Calculated properties

| Compound | Space group | Case | Theory | Remark | Result |
|---|---|---|---|---|---|
| Ti$_{3}$Ir$_{2}$Pt | P4/mmm | +1.2% biaxial strain in the (001) plane | DFT-r2SCAN | doubtful | E(ε) − E(0) 4.985 meV atom⁻¹ |
| GaB$_{2}$N$_{2}$P | I$\bar{4}$m2 | +1.2% biaxial strain in the (001) plane | DFT-r2SCAN | - | E(ε) − E(0) 3.350 meV atom⁻¹; avg. in-plane stress (+ = tension) 4.746 GPa |
| GaAlN2 | R3m | -1% uniaxial strain along [11-20] | DFT-r2SCAN | - | E(ε) − E(0) 1.117 meV atom⁻¹; uniaxial tensile stress (negative in compression) -3.266 GPa |
| cinnabar-type mercuric oxide | - | +1.6% uniaxial strain along [0001] | rVV10 | - | E(ε) − E(0) 0.651 meV atom⁻¹; uniaxial tensile stress (negative in compression) 0.774 GPa |
| ZnSe (zinc selenide) | - | +1% biaxial strain in the (110) plane | PET-MAD-S 1.6 (machine-learned potential) | - | E(ε) − E(0) 1.646 meV atom⁻¹; avg. in-plane stress (+ = tension) 1.162 GPa |
| Ga$_{3}$Al$_{2}$BAs$_{6}$ | P3m1 | +1.6% biaxial strain in the (0001) plane, other dimensions held | DFT (LDA) | - | E(ε) − E(0) 6.245 meV atom⁻¹; avg. in-plane stress (+ = tension) 2.908 GPa |
| ordered Mg$_{0.5}$Cd$_{0.25}$Zn$_{0.25}$O | P$\bar{4}$m2 | +1% uniaxial strain along [001], other dimensions held | optPBE-vdW | - | E(ε) − E(0) 0.452 meV atom⁻¹; uniaxial tensile stress (negative in compression) 1.340 GPa |
| ZrS (zirconium monosulfide) | P4/nmm | +2% biaxial strain in the (001) plane | PET-MAD-S 1.6 (machine-learned potential) | - | E(ε) − E(0) 12.11 meV atom⁻¹; avg. in-plane stress (+ = tension) 4.747 GPa |
| K2Li2SeTe | P4mm | -2.4% uniaxial strain along [110] | DFT (LDA) | - | E(ε) − E(0) 2.188 meV atom⁻¹; uniaxial tensile stress (negative in compression) -1.193 GPa |
| ordered Sn$_{0.5}$Ge$_{2.5}$N$_{4}$ | F$\bar{4}$3m | +1.6% biaxial strain in the (001) plane, other dimensions held | BEEF-vdW | - | E(ε) − E(0) 6.749 meV atom⁻¹; avg. in-plane stress (+ = tension) 6.287 GPa |
| alpha′-Ag$_{3}$In | Pm$\bar{3}$m | +1.8% shear strain between [110] and [001] | PET-MAD-S 1.6 (machine-learned potential) | - | E(ε) − E(0) 0.548 meV atom⁻¹; shear stress 0.544 GPa |
| Rb2Ga2SiGe | P-6m2 | +3% biaxial strain in the (0001) plane, other dimensions held | SCAN | - | E(ε) − E(0) 17.85 meV atom⁻¹; avg. in-plane stress (+ = tension) 2.940 GPa |
| BeO (beryllium oxide) | P4$_{2}$/mnm | +2.4% biaxial strain in the (100) plane, other dimensions held | PET-OMat-S+D3(BJ) (machine-learned potential) | - | E(ε) − E(0) 12.37 meV atom⁻¹; avg. in-plane stress (+ = tension) 11.04 GPa |
| ordered Hg$_{0.25}$Mg$_{0.75}$Te | Amm2 | -2% uniaxial strain along [001] | DFT-PBEsol | - | E(ε) − E(0) 0.802 meV atom⁻¹; uniaxial tensile stress (negative in compression) -0.371 GPa |
| Mg4ZnS2Se3 | Imm2 | +0.75% biaxial strain in the (001) plane | DFT-r2SCAN | - | E(ε) − E(0) 0.460 meV atom⁻¹; avg. in-plane stress (+ = tension) 0.404 GPa |
| ordered Mg$_{0.75}$Zn$_{0.25}$O | Pm$\bar{3}$m | +2% biaxial strain in the (001) plane | DFT-r2SCAN | - | E(ε) − E(0) 6.958 meV atom⁻¹; avg. in-plane stress (+ = tension) 5.798 GPa |
| Ta$_{5}$Fe | P4/mmm | -2.4% biaxial strain in the (100) plane | EAM (force field) | - | E(ε) − E(0) 10.11 meV atom⁻¹; avg. in-plane stress (+ = tension) -3.994 GPa |
| Ga$_{2}$At$_{3}$ | I4$_{1}$/amd | -0.75% biaxial strain in the (110) plane | DFT-r2SCAN | - | E(ε) − E(0) 0.351 meV atom⁻¹; avg. in-plane stress (+ = tension) -0.205 GPa |
| SrLu$_{2}$S$_{2}$H$_{4}$ | I4/mmm | +1% uniaxial strain along [100], other dimensions held | AM05 | - | E(ε) − E(0) 0.712 meV atom⁻¹; uniaxial tensile stress (negative in compression) 1.586 GPa |
| Ti$_{3}$Pd$_{5}$ | P4/mmm | +0.8% biaxial strain in the (110) plane | PET-MAD-S 1.6 (machine-learned potential) | - | E(ε) − E(0) 1.770 meV atom⁻¹; avg. in-plane stress (+ = tension) 2.265 GPa |
| Ta$_{8}$Al | I4/mmm | -0.5% biaxial strain in the (001) plane | EAM (force field) | - | E(ε) − E(0) 0.560 meV atom⁻¹; avg. in-plane stress (+ = tension) -0.987 GPa |
| SrThBr$_{6}$ | R$\bar{3}$ | -2% biaxial strain in the (0001) plane | PET-OMat-S+D3(BJ) (machine-learned potential) | - | E(ε) − E(0) 2.343 meV atom⁻¹; avg. in-plane stress (+ = tension) -0.551 GPa |
| Ta$_{2}$Nb$_{2}$CN | P3m1 | -1% biaxial strain in the (0001) plane | PET-MAD-S 1.6 (machine-learned potential) | - | E(ε) − E(0) 3.399 meV atom⁻¹; avg. in-plane stress (+ = tension) -3.900 GPa |
| Hf2S | P63/mmc | -1.2% biaxial strain in the (10-10) plane | DFT-HSE06 | - | E(ε) − E(0) 5.216 meV atom⁻¹; avg. in-plane stress (+ = tension) -3.546 GPa |